Computed values

formula	system	theory	result
gaseous Rh(O2CH)	name: (formato)rhodium	ωB97X-D3(BJ)	distance from the Rh centre to the nearest ligand O atom 2.217 angstrom; longest Rh–O distance from the central atom to a ligand 2.222 angstrom; angle O-Rh-O 60 °
gaseous RhO(OH)	name: hydroxooxorhodium	ωB97X-D3(BJ)	distance from the Rh centre to the nearest ligand O atom 1.659 angstrom; longest Rh–O distance from the central atom to a ligand 1.873 angstrom; angle O-Rh-O 141 °
gaseous Rh(hfac)(CO)⁻	doublet, anion of: carbonyl(hexafluoroacetylacetonato)rhodium	ωB97X-D3(BJ)	distance from the Rh centre to the nearest ligand O atom 2.172 angstrom; longest Rh–O distance from the central atom to a ligand 2.370 angstrom; rhodium–carbon distance (centre to ligand) 1.800 angstrom; min ∠C-Rh-O 107 °; maximum C-Rh-O angle 171 °; angle O-Rh-O 82 °